Compound & Symmetry & Theory & G-modulus [GPa] & Modulus of elasticity [GPa] \\
\hline
Y$_{2}$ScSi$_{2}$ & P4/mbm & r²SCAN & 66 & 158 \\
K$_{2}$Th$_{2}$O$_{5}$ & C2/m & r²SCAN & 25 & 67 \\
W2Fe2GaSb & I-42d & r²SCAN+rVV10 & 103 & 267 \\
Mn3Si2O(PO4)6 & P-31c & r²SCAN+U & 59 & 139 \\
Hf$_{2}$In$_{2}$C & P6$_{3}$/mmc & r²SCAN & 64 & 160 \\
Ti$_{3}$C$_{2}$As & P-3m1 & r²SCAN & 100 & 257 \\
TiNbB$_{4}$ & Pmmm & DFT-LDA & 260 & 605 \\
MgGaAlTe$_{2}$Se$_{2}$ & C2 & r²SCAN+rVV10 & 19 & 49 \\